Computed values

Compound; Space group; System; Functional; Remark; Result; lab value
K2Nb2O3Se3; R3m, #160; -; PBE; -; "calculated density 4.745 g/cm3; mean nearest-neighbor separation 2.427 Å; lattice parameter a 6.242 Å; unit-cell edge length c 17.08 Å; mean first-shell distance at the K site 3.145 Å"; -
ZnSnS3; R3c, #161; -; PBE+D3(BJ); -; "calculated density 4.653 g/cm3; mean nearest-neighbor separation 2.444 Å; lattice parameter a 6.363 Å; unit-cell edge length c 17.12 Å; shortest Sn–X distance (X any atom) 2.512 Å"; -
HfMoO4; P21; -; r2SCAN; -; "calculated density 8.609 g/cm3; mean nearest-neighbor separation 2.048 Å; lattice parameter a 5.028 Å; cell parameter along the b axis 5.041 Å; unit-cell edge length c 5.257 Å; conventional unit-cell parameter β 101.5 deg"; -
Sr2ZrHfO6; P4/mmm; -; PBEsol; -; "calculated density 6.447 g/cm3; mean nearest-neighbor separation 2.222 Å; lattice parameter a 4.114 Å; unit-cell edge length c 8.231 Å; mean distance d_avg of the 6 nearest atoms from the Hf site 2.053 Å"; -
Zr2TiN; P63/mmc, #194; -; PBEsol; -; "calculated density 6.203 g/cm3; mean nearest-neighbor separation 2.452 Å; lattice parameter a 3.173 Å; unit-cell edge length c 15.00 Å; mean distance d_avg of the 12 nearest atoms from the Ti site 3.112 Å"; -
Ba2HgAl2O6; R-3m, #166; -; PBEsol; -; "calculated density 5.709 g/cm3; mean nearest-neighbor separation 1.947 Å; lattice parameter a 5.894 Å; unit-cell edge length c 18.13 Å; mean distance d_avg of the 3 nearest atoms from the Al site 1.704 Å"; -
α-GeS; Pnma, #62; at 2 GPa; PBEsol; -; "calculated density 4.653 g/cm3; mean nearest-neighbor separation 2.436 Å; shortest Ge–X distance (X any atom) 2.436 Å"; GeS (orthorhombic, Pnma) at ambient pressure: density 4.24 g/cm³
Sc4Se3Te3; Pm, #6; -; PBEsol; -; "calculated density 5.772 g/cm3; mean nearest-neighbor separation 2.792 Å; lattice parameter a 10.89 Å; cell parameter along the b axis 3.840 Å; unit-cell edge length c 11.00 Å; conventional unit-cell parameter β 90.41 deg"; -
Pb4C3Ge; P-43m, #215; -; PBE; -; "calculated density 8.727 g/cm3; mean nearest-neighbor separation 2.413 Å; lattice parameter a 5.629 Å; mean distance d_avg of the 4 nearest atoms from the Pb site 2.442 Å"; -
Co3GaN; Pm-3m, #221; -; PBEsol; -; "calculated density 8.567 g/cm3; mean nearest-neighbor separation 2.001 Å; lattice parameter a 3.696 Å; mean distance d_avg of the 2 nearest atoms from the Co site 1.848 Å"; -
Sn3C2Ge; C2221, #20; -; PBE; -; "calculated density 6.226 g/cm3; mean nearest-neighbor separation 2.297 Å; lattice parameter a 5.496 Å; cell parameter along the b axis 16.10 Å; unit-cell edge length c 5.459 Å; mean first-shell distance at the Sn site 2.263 Å"; -
Cs2ScAgCl6; P4/mmm, #123; P4/mmm order with 33% unlike pairs; PBEsol; -; "calculated density 3.722 g/cm3; mean nearest-neighbor separation 2.687 Å"; -
MoSi; P213, #198; +1.2% biaxial strain in the (110) plane; PBE; -; "calculated density 6.985 g/cm3; mean nearest-neighbor separation 2.454 Å; minimum first-shell distance around Si 2.443 Å; longest Si–X distance (X = first-shell neighbor) 3.050 Å; strain perpendicular to the (110) plane -0.792 %"; -
CdSnCu2S4; C2, #5; -; PBE+D3(BJ); -; "calculated density 5.758 g/cm3; mean nearest-neighbor separation 2.456 Å; lattice parameter a 7.428 Å; cell parameter along the b axis 7.428 Å; unit-cell edge length c 6.298 Å; conventional unit-cell parameter β 126.1 deg"; CdSnCu2S4 (tetragonal, I-42m): density 4.77 g/cm³ (calculated from X-ray cell)
CrTiVN3; P3m1; -; PBE; doubtful; "calculated density 5.990 g/cm3; mean nearest-neighbor separation 2.033 Å; lattice parameter a 2.965 Å; unit-cell edge length c 14.04 Å; mean distance d_avg of the 6 nearest atoms from the V site 2.079 Å"; -
HfV3Si8; Amm2, #38; -; PBEsol; -; "calculated density 5.638 g/cm3; mean nearest-neighbor separation 2.465 Å; lattice parameter a 7.159 Å; cell parameter along the b axis 3.476 Å; unit-cell edge length c 13.16 Å; mean distance d_avg of the 10 nearest atoms from the V site 2.597 Å"; -